DFT results

formula  symmetry  system  method  remark  result
Ti$_3$CN$_2$  C2/m  -2% biaxial strain parallel to (001)  PBEsol  -  density of states within about 0.4 eV of the Fermi level 0.335 states/eV per atom; energy relative to the unstrained cell 15.02 meV/atom; mean in-plane stress, positive in tension -12.87 GPa
SrYCoO$_4$  I4mm  -  vdW-DF-cx  -  density of states within about 0.4 eV of the Fermi level 0.228 states/eV per atom
Ta2Nb2V3N7  C2/m  +1.2% biaxial strain in the (001) plane  PBEsol  -  density of states within about 0.4 eV of the Fermi level 0.593 states/eV per atom; energy relative to the unstrained cell 3.258 meV/atom; mean in-plane stress, positive in tension 4.332 GPa
spinel cobalt orthosilicate  -  ferromagnetic (001) planes stacked antiferromagnetically  PBEsol  doubtful  density of states within about 0.4 eV of the Fermi level 0.827 states/eV per atom
In$_3$Al$_3$N$_4$As$_2$  P3m1  +1.5% biaxial strain parallel to (0001)  r2SCAN  -  density of states within about 0.4 eV of the Fermi level 0.048 states/eV per atom; energy relative to the unstrained cell 4.600 meV/atom; mean in-plane stress, positive in tension 2.939 GPa
In$_3$Cu$_5$O$_4$  C2/m  -  PBE  -  density of states within about 0.4 eV of the Fermi level 0.242 states/eV per atom
Mo$_3$VS$_8$  Imm2  -  r2SCAN  -  density of states within about 0.4 eV of the Fermi level 0.226 states/eV per atom
Fe$_4$SbP  P4mm  -  revPBE  -  density of states within about 0.4 eV of the Fermi level 0.871 states/eV per atom; largest spin moment on one atom 2.610 μB
NiAg$_9$Al$_2$  P-3m1  pressurized to 2.5 GPa  LDA  -  density of states within about 0.4 eV of the Fermi level 0.397 states/eV per atom
Hf5Nb3C8  P4/mmm  +1.5% biaxial strain in the (100) plane  LDA  -  density of states within about 0.4 eV of the Fermi level 0.254 states/eV per atom
TaVCN  P31m  -  PBEsol  -  density of states within about 0.4 eV of the Fermi level 0.608 states/eV per atom
ZrAs$_2$ (zirconium diarsenide)  Pnma  +6.75% shear deformation between [100] and [010]  r2SCAN  -  density of states within about 0.4 eV of the Fermi level 0.183 states/eV per atom; energy relative to the unstrained cell 28.07 meV/atom; shear stress 6.554 GPa
Ta$_3$AlC$_2$ MAX phase  -  -1% biaxial strain parallel to (0001)  r2SCAN  -  density of states within about 0.4 eV of the Fermi level 0.158 states/eV per atom
WMoTe4  Pm  +2% biaxial strain in the (001) plane  PBE  -  density of states within about 0.4 eV of the Fermi level 0.349 states/eV per atom
PtSnV2Se8  P3m1  -2% biaxial strain in the (0001) plane  rev-vdW-DF2  -  density of states within about 0.4 eV of the Fermi level 0.495 states/eV per atom; spin polarisation near the Fermi level 57.71 %; largest spin moment on one atom 1.253 μB; energy relative to the unstrained cell 7.005 meV/atom; mean in-plane stress, positive in tension -2.610 GPa
Mo3ReS6Se2  P3m1  -  PBE+D3(BJ)  -  density of states within about 0.4 eV of the Fermi level 0.248 states/eV per atom
HfMoCN  P-6  at 4 GPa  r2SCAN  -  density of states within about 0.4 eV of the Fermi level 0.287 states/eV per atom
Mg$_2$Pt$_2$TlHgSi$_2$  P3m1  +2.4% biaxial strain parallel to (0001)  PBE  -  density of states within about 0.4 eV of the Fermi level 0.311 states/eV per atom; mean in-plane stress, positive in tension 3.533 GPa
Fe$_4$AsPCl$_2$  P4mm  ferromagnetic (100) planes stacked antiferromagnetically  PBE+D3(BJ)  -  density of states within about 0.4 eV of the Fermi level 0.857 states/eV per atom; spin polarisation near the Fermi level -5.57 %; largest spin moment on one atom 1.982 μB; energy relative to the ferromagnetic start 113.4 meV per Fe atom
HfTiRu$_2$O$_8$  P2/m  -  LAK  -  density of states within about 0.4 eV of the Fermi level 0.594 states/eV per atom
GaInNSb  P3m1  at 1 GPa  LDA  -  density of states within about 0.4 eV of the Fermi level 0.283 states/eV per atom
Fe$_{13}$Mn$_3$  P4/mmm  under biaxial strain of +1.5% in the (001) plane, other dimensions fixed  PBEsol  -  density of states within about 0.4 eV of the Fermi level 1.121 states/eV per atom; spin polarisation near the Fermi level 42.54 %; largest spin moment on one atom 2.272 μB; energy relative to the unstrained cell 7.291 meV/atom; mean in-plane stress, positive in tension 7.100 GPa
lacunar spinel Mo$_4$GaSe$_8$  -  -  LAK  doubtful  density of states within about 0.4 eV of the Fermi level 0.335 states/eV per atom; spin polarisation near the Fermi level -57.40 %
NiAs$_2$ (nickel diarsenide)  Pa-3  same cell size and shape as PtAs$_2$  PBE  -  density of states within about 0.4 eV of the Fermi level 0.428 states/eV per atom; shear modulus (Hill average) 39.55 GPa; Young's modulus (Hill average) 96.06 GPa; elastic constant C11 142.2 GPa; elastic constant C12 13.02 GPa; elastic constant C44 28.16 GPa
La2YTi3O9  P4/mmm  -  r2SCAN+rVV10  -  density of states within about 0.4 eV of the Fermi level 0.395 states/eV per atom
NbZrSi$_2$O$_8$  P-4m2  -  optB88-vdW  doubtful  density of states within about 0.4 eV of the Fermi level 0.224 states/eV per atom
orthorhombic iron selenide  Cmme  +1.5% biaxial strain parallel to (001)  rVV10  -  density of states within about 0.4 eV of the Fermi level 0.649 states/eV per atom; largest spin moment on one atom 1.997 μB; energy relative to the unstrained cell 1.569 meV/atom; mean in-plane stress, positive in tension 0.916 GPa
Cu6STe5  Pmm2  +0.5% biaxial strain in the (001) plane  LDA  -  density of states within about 0.4 eV of the Fermi level 0.489 states/eV per atom
HfZr$_3$Ti$_2$N$_6$  P-3m1  -  PBE  -  density of states within about 0.4 eV of the Fermi level 0.343 states/eV per atom
Pb$_8$C$_7$Ge  P3m1  pressurized to 6 GPa  LDA  -  density of states within about 0.4 eV of the Fermi level 0.205 states/eV per atom
HfZr2N3  C2/m  +6.75% shear strain between [100] and [010]  r2SCAN  -  density of states within about 0.4 eV of the Fermi level 0.297 states/eV per atom
delta-molybdenum mononitride  P6$_3$mc  -  rev-vdW-DF2  -  density of states within about 0.4 eV of the Fermi level 0.391 states/eV per atom